Relaxed structures from a DFT study of interstitial Li at the intrinsic stacking fault on (111) in AlSb (F-43m)

They can include metastable forms, forms that only their symmetry keeps from distorting, and reference structures, such as a clean host or a free molecule. Many lattices were held, and may come from another functional. Learned potentials proposed many of the starting structures, and made any amorphous part.

A periodic cell with the fault and a point defect at one site (96 Al, 1 Li and 96 Sb atoms, charge +1), relaxed in r2SCAN:
193
Lattice="13.1117 -7.5701 0 0 15.1401 0 0 0 28.5801" pbc="T T T"
Sb 4.37 -0.012 2.648
Sb 8.744 0 2.649
Sb 2.175 3.792 2.649
Sb 6.566 3.793 2.648
Sb 4.37 7.575 2.65
Sb 13.108 7.57 2.649
Sb 6.556 -3.785 2.651
Sb 10.925 -3.784 2.651
Sb 10.927 3.787 2.651
Sb -0.001 7.572 2.651
Sb 8.741 7.572 2.651
Sb 2.184 11.356 2.651
Al 8.741 -5.045 3.539
Al 13.107 -5.05 3.536
Al 6.562 -1.263 3.536
Al 10.929 -1.262 3.538
Al 4.371 2.524 3.471
Al 8.746 2.52 3.536
Al 2.187 6.316 3.537
Al 6.554 6.316 3.536
Al 10.924 6.309 3.538
Al 0 10.095 3.539
Al 4.37 10.098 3.538
Al 2.179 13.878 3.536
Sb 13.102 -5.041 6.218
Sb 6.557 -1.275 6.217
Sb 10.926 -1.263 6.218
Sb 4.372 2.521 6.171
Sb 8.752 2.529 6.218
Sb 2.176 6.313 6.218
Sb 6.565 6.313 6.218
Sb 10.927 6.308 6.218
Sb 0 10.092 6.219
Sb 4.37 10.093 6.218
Sb 8.741 10.092 6.219
Sb 2.185 13.866 6.217
Al 8.748 -2.528 7.112
Al 13.108 -2.521 7.114
Al 2.157 1.244 7.094
Al 6.588 1.242 7.094
Al 10.932 1.257 7.112
Al 8.746 5.049 7.113
Al 13.107 5.043 7.112
Al 4.371 5.076 7.095
Al 2.187 8.836 7.112
Al 6.555 8.837 7.112
Al 10.923 8.827 7.112
Al 4.371 12.612 7.113
Li 4.384 2.497 8.9
Sb 8.743 -2.54 9.789
Sb 13.103 -2.521 9.789
Sb 2.143 1.232 9.813
Sb 6.607 1.229 9.815
Sb 10.938 1.263 9.789
Sb 8.752 5.049 9.789
Sb 4.373 5.088 9.811
Sb 2.178 8.833 9.789
Sb 6.566 8.833 9.789
Sb 10.919 8.833 9.789
Sb 0.001 12.602 9.789
Sb 4.372 12.602 9.789
Al 10.928 -3.791 10.707
Al 4.373 -0.037 10.722
Al 8.805 -0.041 10.726
Al 2.159 3.797 10.72
Al 6.587 3.796 10.722
Al 10.928 3.78 10.707
Al 13.055 7.532 10.725
Al 0.003 7.567 10.707
Al 4.372 7.63 10.723
Al 8.741 7.568 10.707
Al 2.186 11.351 10.707
Al 6.558 11.351 10.707
Sb 10.926 -3.787 13.388
Sb 4.37 -0.003 13.397
Sb 8.743 -0.004 13.399
Sb 2.183 3.784 13.395
Sb 6.557 3.784 13.396
Sb 10.926 3.783 13.388
Sb 0 7.568 13.388
Sb 4.37 7.57 13.397
Sb 8.74 7.569 13.388
Sb 13.109 7.567 13.398
Sb 2.184 11.353 13.388
Sb 6.555 11.353 13.388
Al 8.74 -2.531 14.295
Al 13.106 -2.522 14.294
Al 2.184 1.26 14.294
Al 6.556 1.26 14.294
Al 10.93 1.262 14.295
Al 4.37 5.046 14.294
Al 8.746 5.048 14.294
Al 2.18 8.832 14.294
Al 6.559 8.832 14.295
Al 10.921 8.832 14.295
Al -0.001 12.61 14.295
Al 4.369 12.609 14.295
Sb 10.925 -6.308 16.976
Sb 4.37 -2.524 16.976
Sb 8.74 -2.524 16.976
Sb 2.184 1.261 16.974
Sb 6.555 1.261 16.975
Sb 10.926 1.262 16.976
Sb -0.001 5.047 16.975
Sb 4.37 5.047 16.974
Sb 8.74 5.047 16.975
Sb 2.184 8.832 16.975
Sb 6.555 8.832 16.975
Sb -0.001 12.616 16.976
Al 6.555 -3.785 17.87
Al 10.926 -3.785 17.87
Al 4.37 0 17.869
Al 8.741 -0.001 17.869
Al 2.184 3.785 17.868
Al 6.556 3.785 17.869
Al 10.926 3.785 17.87
Al -0.001 7.57 17.87
Al 4.37 7.571 17.869
Al 8.74 7.57 17.87
Al 13.11 7.569 17.869
Al 2.184 11.355 17.87
Sb 6.555 -3.784 20.541
Sb 10.925 -3.784 20.541
Sb -0.001 0.001 20.541
Sb 4.369 0.001 20.54
Sb 8.74 0.001 20.541
Sb 2.184 3.786 20.54
Sb 6.555 3.786 20.54
Sb 10.925 3.786 20.541
Sb -0.001 7.571 20.541
Sb 4.369 7.571 20.541
Sb 8.74 7.571 20.541
Sb 2.184 11.356 20.541
Al 8.74 -5.046 21.43
Al 2.184 -1.261 21.429
Al 6.555 -1.261 21.429
Al 10.925 -1.261 21.43
Al -0.001 2.524 21.429
Al 4.369 2.524 21.429
Al 8.74 2.524 21.429
Al 2.184 6.309 21.429
Al 6.555 6.309 21.429
Al 10.925 6.309 21.43
Al -0.001 10.094 21.43
Al 4.37 10.094 21.43
Sb 8.739 -5.044 24.104
Sb 13.11 -5.044 24.104
Sb 2.183 -1.259 24.104
Sb 6.554 -1.259 24.104
Sb 10.924 -1.259 24.104
Sb 4.368 2.526 24.104
Sb 8.739 2.526 24.104
Sb 13.11 2.526 24.104
Sb 2.183 6.311 24.104
Sb 6.554 6.311 24.104
Sb 10.925 6.311 24.104
Sb 4.368 10.096 24.104
Al 10.924 -6.306 24.99
Al 4.369 -2.521 24.989
Al 8.739 -2.521 24.99
Al 13.11 -2.521 24.99
Al 2.183 1.264 24.989
Al 6.554 1.265 24.989
Al 10.925 1.265 24.99
Al 4.369 5.05 24.989
Al 8.739 5.05 24.989
Al 13.11 5.049 24.99
Al 2.183 8.835 24.99
Al 6.554 8.835 24.99
Sb 10.924 -6.306 27.667
Sb 4.369 -2.522 27.666
Sb 8.74 -2.521 27.666
Sb 13.109 -2.52 27.666
Sb 2.183 1.264 27.666
Sb 6.555 1.264 27.666
Sb 10.926 1.265 27.667
Sb 13.11 5.049 27.666
Sb 4.369 5.051 27.666
Sb 8.741 5.051 27.666
Sb 2.183 8.835 27.666
Sb 6.554 8.835 27.666
Al 4.369 0.002 28.546
Al 2.183 3.788 28.546
Al 6.555 3.789 28.546
Al 13.109 -7.568 28.55
Al 6.555 -3.782 28.552
Al 10.925 -3.783 28.552
Al 8.741 0.002 28.55
Al 10.925 3.787 28.552
Al -0.001 7.573 28.552
Al 4.369 7.575 28.55
Al 8.739 7.574 28.552
Al 2.183 11.358 28.552

A periodic cell with the fault and a point defect at one site (96 Al, 1 Li and 96 Sb atoms, charge +1), relaxed in r2SCAN:
193
Lattice="13.1117 -7.5701 0 0 15.1401 0 0 0 28.5801" pbc="T T T"
Sb 6.562 -3.789 2.657
Sb 10.931 -3.787 2.654
Sb 0.005 -0.003 2.654
Sb 4.375 -0.002 2.653
Sb 8.747 -0.003 2.657
Sb 2.19 3.782 2.654
Sb 6.559 3.781 2.657
Sb 10.931 3.784 2.657
Sb 0.005 7.566 2.653
Sb 4.374 7.567 2.657
Sb 8.747 7.568 2.652
Sb 2.191 11.354 2.657
Al 8.748 -5.051 3.542
Al 2.191 -1.261 3.542
Al 6.56 -1.264 3.537
Al 10.933 -1.265 3.541
Al 0.004 2.521 3.534
Al 4.373 2.519 3.542
Al 8.746 2.521 3.541
Al 2.188 6.305 3.542
Al 6.562 6.306 3.537
Al 10.931 6.309 3.542
Al 0.005 10.09 3.537
Al 4.376 10.091 3.541
Sb 2.19 -1.261 6.225
Sb 6.555 -1.262 6.216
Sb 10.934 -1.265 6.224
Sb 0.004 2.521 6.217
Sb 4.371 2.518 6.225
Sb 8.745 2.521 6.221
Sb 2.186 6.305 6.225
Sb 6.565 6.309 6.215
Sb 10.929 6.309 6.225
Sb 0.004 10.085 6.216
Sb 4.374 10.091 6.221
Sb 8.747 10.088 6.225
Al 10.938 -6.307 7.11
Al 4.375 -2.527 7.108
Al 8.742 -2.524 7.09
Al 2.182 1.263 7.112
Al 6.56 1.26 7.108
Al 10.93 1.26 7.107
Al 0.004 5.037 7.109
Al 4.379 5.046 7.09
Al 8.745 5.043 7.108
Al 2.19 8.83 7.108
Al 6.559 8.83 7.107
Al 0.004 12.61 7.09
Sb 10.94 -6.307 9.805
Sb 4.367 -2.521 9.787
Sb 8.701 -2.5 9.771
Sb 10.931 1.249 9.786
Sb 2.18 1.264 9.808
Sb 6.552 1.263 9.787
Sb 0.004 5.034 9.805
Sb 8.753 5.048 9.786
Sb 4.422 5.071 9.77
Sb 2.19 8.819 9.787
Sb 6.568 8.834 9.786
Sb 0.005 12.56 9.771
Al 10.862 -3.749 10.662
Al 4.377 -0.004 10.702
Al 8.739 0.013 10.692
Al 2.262 3.826 10.661
Al 6.579 3.779 10.693
Al 10.92 3.767 10.692
Al 0.005 7.569 10.701
Al 4.383 7.584 10.692
Al 8.744 7.566 10.7
Al 2.202 11.337 10.693
Al 6.543 11.35 10.692
Al 0.004 15.054 10.663
Li 0.021 2.513 11.995
Sb 10.914 -3.779 13.386
Sb 4.382 -0.009 13.384
Sb 8.747 0.004 13.377
Sb 2.209 3.792 13.388
Sb 6.566 3.776 13.378
Sb 10.923 3.778 13.377
Sb 0.005 7.575 13.383
Sb 4.373 7.574 13.378
Sb 8.738 7.561 13.382
Sb 2.198 11.349 13.378
Sb 6.555 11.346 13.377
Sb 0.004 15.113 13.389
Al 8.709 -2.506 14.297
Al 2.208 1.245 14.301
Al 6.561 1.258 14.296
Al 10.93 1.258 14.295
Al 8.744 5.041 14.295
Al 0.005 5.065 14.301
Al 4.411 5.064 14.298
Al 2.19 8.829 14.296
Al 6.559 8.827 14.295
Al 10.911 8.817 14.301
Al 0.004 12.568 14.299
Al 4.376 12.611 14.296
Sb 10.932 -6.313 16.978
Sb 4.376 -2.528 16.976
Sb 8.747 -2.528 16.974
Sb 2.19 1.258 16.978
Sb 6.561 1.257 16.976
Sb 10.932 1.257 16.975
Sb 0.005 5.042 16.978
Sb 4.375 5.042 16.976
Sb 8.746 5.041 16.975
Sb 2.191 8.828 16.976
Sb 6.561 8.827 16.975
Sb 0.005 12.613 16.976
Al 10.931 -3.789 17.872
Al 4.378 -0.006 17.873
Al 8.747 -0.002 17.872
Al 2.191 3.781 17.873
Al 6.562 3.779 17.872
Al 10.929 3.78 17.872
Al 0.006 7.57 17.872
Al 4.376 7.568 17.872
Al 8.743 7.563 17.872
Al 6.56 11.349 17.872
Al 2.193 11.351 17.873
Al 0.005 15.136 17.873
Sb 6.56 -3.788 20.542
Sb 10.93 -3.789 20.542
Sb 4.374 -0.004 20.543
Sb 8.745 -0.005 20.542
Sb 2.19 3.781 20.543
Sb 6.56 3.782 20.542
Sb 10.931 3.781 20.542
Sb 0.004 7.565 20.543
Sb 4.375 7.566 20.543
Sb 8.746 7.566 20.542
Sb 2.188 11.351 20.543
Sb 0.004 15.135 20.543
Al 6.559 -1.265 21.434
Al 10.93 -1.265 21.434
Al 0.004 2.519 21.432
Al 4.376 2.52 21.435
Al 8.745 2.519 21.433
Al 2.19 6.305 21.434
Al 6.561 6.305 21.434
Al 10.93 6.303 21.434
Al 0.004 10.089 21.434
Al 4.375 10.09 21.433
Al 8.745 10.089 21.434
Al 2.19 13.874 21.435
Sb 8.747 -5.051 24.107
Sb 6.561 -1.266 24.107
Sb 10.932 -1.266 24.107
Sb 0.006 2.519 24.105
Sb 4.377 2.519 24.108
Sb 8.747 2.519 24.106
Sb 2.191 6.304 24.108
Sb 6.562 6.304 24.107
Sb 10.932 6.304 24.108
Sb 0.006 10.088 24.107
Sb 4.376 10.089 24.106
Sb 2.191 13.874 24.108
Al 10.933 -6.313 24.995
Al 4.377 -2.528 24.996
Al 8.747 -2.527 24.996
Al 2.191 1.257 24.995
Al 6.562 1.257 24.996
Al 10.932 1.258 24.996
Al 0.006 5.042 24.995
Al 4.377 5.043 24.996
Al 8.747 5.042 24.997
Al 2.192 8.828 24.996
Al 6.562 8.827 24.996
Al 0.006 12.612 24.996
Sb 10.933 -6.311 27.67
Sb 4.377 -2.527 27.672
Sb 8.747 -2.526 27.671
Sb 2.191 1.258 27.67
Sb 6.562 1.258 27.672
Sb 10.932 1.259 27.671
Sb 0.006 5.043 27.67
Sb 4.376 5.043 27.671
Sb 8.746 5.043 27.672
Sb 2.191 8.829 27.672
Sb 6.561 8.828 27.671
Sb 0.006 12.613 27.671
Al 6.563 -3.789 28.559
Al 10.932 -3.788 28.556
Al 0.006 -0.004 28.556
Al 4.376 -0.003 28.556
Al 8.748 -0.003 28.559
Al 2.191 3.782 28.557
Al 6.561 3.781 28.559
Al 10.932 3.783 28.559
Al 0.006 7.566 28.555
Al 4.376 7.567 28.559
Al 8.748 7.567 28.555
Al 2.192 11.353 28.559

A periodic cell with the fault and a point defect at one site (96 Al, 1 Li and 96 Sb atoms, charge +1), relaxed in r2SCAN:
193
Lattice="13.1117 -7.5701 0 0 15.1401 0 0 0 28.5801" pbc="T T T"
Sb 6.549 -3.782 2.657
Sb 10.921 -3.783 2.657
Sb 4.364 0.002 2.658
Sb 8.736 0.002 2.661
Sb 13.106 0.001 2.657
Sb 2.178 3.787 2.658
Sb 6.549 3.787 2.658
Sb 10.919 3.787 2.657
Sb 4.364 7.574 2.661
Sb 8.734 7.571 2.657
Sb 13.105 7.572 2.66
Sb 2.179 11.358 2.657
Al 13.106 -5.045 3.546
Al 2.179 -1.259 3.546
Al 6.549 -1.259 3.546
Al 10.922 -1.26 3.547
Al 4.364 2.526 3.545
Al 8.734 2.526 3.546
Al 13.105 2.526 3.54
Al 2.179 6.311 3.546
Al 6.549 6.31 3.546
Al 10.919 6.31 3.546
Al 4.364 10.098 3.547
Al 8.735 10.095 3.54
Sb 13.107 -5.046 6.224
Sb 2.18 -1.26 6.224
Sb 6.552 -1.26 6.224
Sb 10.925 -1.262 6.225
Sb 4.365 2.525 6.224
Sb 8.736 2.525 6.224
Sb 13.107 2.525 6.217
Sb 2.181 6.31 6.224
Sb 6.55 6.31 6.224
Sb 10.918 6.308 6.225
Sb 4.366 10.1 6.226
Sb 8.736 10.095 6.217
Al 4.366 -2.516 7.114
Al 8.738 -2.524 7.105
Al 2.18 1.263 7.108
Al 6.551 1.263 7.108
Al 10.924 1.263 7.105
Al -0.001 5.046 7.113
Al 4.366 5.048 7.108
Al 8.733 5.046 7.113
Al 13.106 5.047 7.105
Al 2.18 8.836 7.105
Al 6.552 8.835 7.105
Al 10.919 8.833 7.105
Sb 4.366 -2.515 9.797
Sb 8.739 -2.526 9.783
Sb 2.18 1.263 9.791
Sb 6.553 1.263 9.791
Sb 10.928 1.265 9.783
Sb 0 5.047 9.796
Sb 4.366 5.049 9.791
Sb 8.733 5.047 9.795
Sb 13.105 5.044 9.783
Sb 2.178 8.838 9.783
Sb 6.554 8.838 9.783
Sb 10.917 8.835 9.783
Al 6.553 -3.78 10.681
Al 10.924 -3.784 10.681
Al 4.367 0.011 10.685
Al 8.744 -0.002 10.663
Al 2.187 3.783 10.685
Al 6.546 3.784 10.684
Al 10.921 3.785 10.681
Al -0.001 7.572 10.681
Al 4.366 7.579 10.663
Al 8.734 7.573 10.681
Al 13.101 7.569 10.663
Al 2.18 11.36 10.681
Sb 6.55 -3.773 13.372
Sb 10.93 -3.787 13.372
Sb 4.365 0.014 13.393
Sb 8.783 -0.026 13.355
Sb 2.188 3.781 13.392
Sb 6.543 3.782 13.39
Sb 10.912 3.782 13.372
Sb 13.057 7.543 13.355
Sb 0.003 7.569 13.372
Sb 4.365 7.624 13.355
Sb 8.727 7.569 13.372
Sb 2.18 11.367 13.372
Al 2.105 1.221 14.249
Al 6.624 1.224 14.25
Al 4.366 5.129 14.249
Al 8.743 -2.539 14.281
Al 13.104 -2.519 14.289
Al 10.939 1.266 14.281
Al 13.098 5.03 14.281
Al 8.737 5.052 14.289
Al 2.17 8.849 14.281
Al 6.56 8.848 14.281
Al 10.902 8.837 14.282
Al 4.365 12.617 14.289
Li 4.349 2.509 15.571
Sb 10.914 -6.299 16.966
Sb 8.732 -2.528 16.966
Sb 13.097 -2.515 16.972
Sb 2.158 1.252 16.976
Sb 6.569 1.255 16.974
Sb 10.926 1.27 16.966
Sb 13.105 5.041 16.965
Sb 4.362 5.067 16.972
Sb 8.741 5.056 16.971
Sb 2.172 8.837 16.965
Sb 6.555 8.837 16.966
Sb 4.363 12.612 16.971
Al 10.917 -3.781 17.877
Al 4.366 -0.018 17.883
Al 8.771 -0.019 17.879
Al 13.105 0.006 17.877
Al 2.158 3.798 17.883
Al 6.568 3.799 17.883
Al 10.919 3.788 17.876
Al 4.364 7.612 17.878
Al 8.735 7.576 17.877
Al 13.067 7.55 17.879
Al 2.177 11.357 17.876
Al 6.548 11.357 17.877
Sb 13.108 -7.564 20.545
Sb 10.917 -3.78 20.546
Sb 4.364 0.007 20.549
Sb 8.731 0.006 20.545
Sb 13.103 0.007 20.546
Sb 2.179 3.789 20.549
Sb 6.547 3.789 20.549
Sb 10.921 3.79 20.545
Sb 4.363 7.57 20.544
Sb 8.736 7.577 20.546
Sb 2.178 11.357 20.545
Sb 6.548 11.357 20.545
Al 8.734 -5.041 21.442
Al 13.101 -5.04 21.439
Al 6.549 -1.261 21.438
Al 10.92 -1.257 21.438
Al 4.364 2.529 21.444
Al 8.738 2.53 21.438
Al 13.104 2.529 21.442
Al 2.174 6.315 21.439
Al 6.552 6.316 21.438
Al 10.919 6.313 21.438
Al 4.363 10.097 21.438
Al 2.179 13.879 21.438
Sb 8.733 -5.041 24.113
Sb 13.104 -5.042 24.11
Sb 2.178 -1.256 24.109
Sb 6.548 -1.256 24.11
Sb 10.918 -1.256 24.11
Sb 4.363 2.529 24.114
Sb 8.734 2.528 24.109
Sb 13.104 2.529 24.112
Sb 2.178 6.313 24.11
Sb 6.548 6.314 24.11
Sb 10.92 6.314 24.11
Sb 4.363 10.097 24.109
Al 10.919 -6.303 25.002
Al 4.363 -2.519 25
Al 8.733 -2.518 25.002
Al 13.104 -2.518 25
Al 2.178 1.267 25.002
Al 6.55 1.267 25.002
Al 10.919 1.267 25.002
Al 4.363 5.054 25.003
Al 8.734 5.052 25
Al 13.105 5.053 25.002
Al 2.178 8.837 25.002
Al 6.548 8.837 25.002
Sb 10.919 -6.305 27.675
Sb 4.362 -2.519 27.673
Sb 8.732 -2.519 27.675
Sb 13.103 -2.52 27.673
Sb 2.177 1.266 27.675
Sb 6.548 1.265 27.675
Sb 10.918 1.266 27.675
Sb 4.362 5.052 27.676
Sb 8.732 5.05 27.673
Sb 13.103 5.051 27.675
Sb 2.177 8.835 27.675
Sb 6.547 8.836 27.675
Al 13.104 -7.566 28.565
Al 6.547 -3.781 28.562
Al 10.918 -3.781 28.562
Al 4.362 0.004 28.563
Al 8.733 0.004 28.565
Al 13.103 0.004 28.562
Al 2.176 3.79 28.563
Al 6.547 3.789 28.563
Al 10.917 3.789 28.562
Al 4.363 7.575 28.565
Al 8.733 7.574 28.562
Al 2.177 11.359 28.562

A periodic cell with the fault and a point defect at one site (96 Al, 1 Li and 96 Sb atoms, charge +1), relaxed in r2SCAN:
193
Lattice="13.1117 -7.5701 0 0 15.1401 0 0 0 28.5801" pbc="T T T"
Sb 10.923 -3.785 2.659
Sb 4.369 -0.013 2.657
Sb 8.743 -0.002 2.659
Sb 13.109 0.002 2.659
Sb 2.171 3.792 2.656
Sb 6.565 3.792 2.656
Sb 10.925 3.785 2.659
Sb 4.369 7.574 2.658
Sb 8.74 7.572 2.659
Sb 13.106 7.568 2.658
Sb 2.182 11.354 2.659
Sb 6.554 11.354 2.659
Al 13.104 -5.051 3.544
Al 8.739 -5.046 3.548
Al 6.561 -1.264 3.545
Al 10.927 -1.263 3.547
Al 4.368 2.525 3.475
Al 8.745 2.519 3.544
Al 13.109 2.524 3.548
Al 2.184 6.316 3.544
Al 6.553 6.316 3.544
Al 10.922 6.307 3.547
Al 4.369 10.097 3.547
Al 2.177 13.876 3.544
Sb 8.739 -5.044 6.228
Sb 13.098 -5.039 6.225
Sb 6.553 -1.271 6.226
Sb 10.924 -1.26 6.227
Sb 4.367 2.527 6.175
Sb 8.749 2.531 6.225
Sb 13.109 2.526 6.227
Sb 2.172 6.317 6.225
Sb 6.565 6.317 6.225
Sb 10.924 6.31 6.226
Sb 4.368 10.095 6.226
Sb 2.183 13.868 6.225
Al 8.745 -2.523 7.12
Al 13.105 -2.519 7.122
Al 2.154 1.247 7.099
Al 6.58 1.248 7.099
Al 10.929 1.26 7.12
Al 13.104 5.047 7.12
Al 4.368 5.085 7.1
Al 8.743 5.051 7.122
Al 2.183 8.841 7.12
Al 6.553 8.84 7.12
Al 10.919 8.83 7.12
Al 4.368 12.614 7.122
Li 4.355 2.55 8.9
Sb 10.914 -6.299 9.796
Sb 8.738 -2.529 9.797
Sb 13.099 -2.515 9.797
Sb 2.139 1.24 9.817
Sb 6.591 1.243 9.816
Sb 10.932 1.27 9.796
Sb 13.109 5.04 9.796
Sb 4.367 5.107 9.82
Sb 8.748 5.055 9.797
Sb 2.171 8.841 9.796
Sb 6.563 8.84 9.796
Sb 4.368 12.608 9.797
Al 6.555 -3.781 10.714
Al 10.923 -3.783 10.714
Al 4.367 -0.029 10.725
Al 8.793 -0.028 10.729
Al 13.11 0.003 10.714
Al 2.155 3.805 10.727
Al 6.579 3.806 10.727
Al 10.925 3.787 10.714
Al 13.05 7.541 10.73
Al 4.367 7.646 10.732
Al 8.738 7.573 10.714
Al 2.182 11.359 10.714
Sb 6.555 -3.784 13.394
Sb 10.925 -3.785 13.394
Sb 4.369 -0.001 13.4
Sb 8.742 0 13.403
Sb 2.183 3.786 13.401
Sb 6.556 3.787 13.401
Sb 10.926 3.785 13.394
Sb -0.001 7.571 13.394
Sb 4.37 7.574 13.404
Sb 8.74 7.571 13.394
Sb 13.108 7.569 13.403
Sb 2.184 11.356 13.394
Al 10.921 -6.306 14.301
Al 8.74 -2.528 14.3
Al 13.105 -2.52 14.3
Al 2.184 1.261 14.299
Al 6.555 1.262 14.299
Al 10.929 1.264 14.301
Al 4.37 5.048 14.299
Al 8.746 5.05 14.3
Al 2.18 8.835 14.301
Al 6.56 8.835 14.301
Al -0.001 12.612 14.301
Al 4.37 12.611 14.3
Sb 10.929 -6.311 16.982
Sb 4.373 -2.526 16.981
Sb 8.744 -2.526 16.981
Sb 2.187 1.259 16.98
Sb 6.559 1.259 16.98
Sb 10.929 1.259 16.982
Sb 0.002 5.044 16.981
Sb 4.373 5.045 16.98
Sb 8.744 5.044 16.981
Sb 2.187 8.829 16.982
Sb 6.559 8.83 16.982
Sb 0.003 12.613 16.982
Al 6.559 -3.787 17.876
Al 10.929 -3.788 17.876
Al 4.373 -0.003 17.874
Al 8.745 -0.003 17.875
Al 2.188 3.782 17.874
Al 6.559 3.783 17.874
Al 10.929 3.782 17.876
Al 0.003 7.567 17.876
Al 4.374 7.569 17.875
Al 8.744 7.567 17.876
Al 2.188 11.352 17.876
Al 0.002 15.137 17.875
Sb 6.558 -3.788 20.547
Sb 10.929 -3.787 20.547
Sb 0.003 -0.002 20.546
Sb 4.373 -0.002 20.546
Sb 8.743 -0.002 20.547
Sb 2.188 3.782 20.546
Sb 6.558 3.782 20.546
Sb 10.929 3.782 20.547
Sb 0.002 7.567 20.547
Sb 4.373 7.567 20.546
Sb 8.744 7.567 20.547
Sb 2.188 11.352 20.547
Al 8.744 -5.049 21.436
Al 2.188 -1.264 21.436
Al 6.558 -1.264 21.436
Al 10.928 -1.264 21.436
Al 0.002 2.521 21.436
Al 4.373 2.521 21.436
Al 8.743 2.521 21.436
Al 2.188 6.306 21.435
Al 6.558 6.306 21.436
Al 10.929 6.306 21.436
Al 0.002 10.091 21.436
Al 4.373 10.091 21.436
Sb 8.743 -5.049 24.111
Sb 2.187 -1.264 24.111
Sb 6.557 -1.264 24.111
Sb 10.928 -1.264 24.111
Sb 0.002 2.521 24.111
Sb 4.372 2.521 24.111
Sb 8.743 2.521 24.111
Sb 2.187 6.306 24.111
Sb 6.557 6.306 24.111
Sb 10.928 6.306 24.111
Sb 0.002 10.091 24.111
Sb 4.372 10.091 24.111
Al 10.928 -6.311 24.998
Al 8.743 -2.526 24.998
Al 2.187 1.259 24.998
Al 6.558 1.26 24.998
Al 10.928 1.26 24.998
Al 0.001 5.045 24.997
Al 4.372 5.045 24.997
Al 8.743 5.045 24.997
Al 2.187 8.83 24.998
Al 6.558 8.83 24.998
Al 0.002 12.614 24.998
Al 4.372 12.614 24.997
Sb 8.74 -2.526 27.675
Sb 13.109 -2.524 27.674
Sb 2.183 1.259 27.675
Sb 6.556 1.259 27.675
Sb 10.926 1.26 27.675
Sb 4.37 5.047 27.674
Sb 8.742 5.046 27.674
Sb 2.184 8.83 27.675
Sb 6.555 8.83 27.675
Sb 10.925 8.83 27.675
Sb -0.001 12.614 27.675
Sb 4.37 12.613 27.674
Al 10.925 -3.788 28.56
Al 4.37 -0.003 28.555
Al 8.742 -0.003 28.56
Al 2.183 3.784 28.554
Al 6.556 3.784 28.554
Al 10.926 3.783 28.561
Al -0.001 7.569 28.561
Al 4.369 7.57 28.559
Al 8.74 7.569 28.561
Al 13.109 7.568 28.56
Al 2.184 11.353 28.561
Al 6.555 11.353 28.561
